{"formula": "LiY₂Ti₂O₅S₂", "sg": "Immm, No. 71", "xc": "r²SCAN", "ΔHf [eV atom⁻¹]": -3.02}
{"formula": "SrPd", "sg": "Pm3̄m, No. 221", "xc": "r2SCAN+rVV10", "ΔHf [eV atom⁻¹]": -0.51}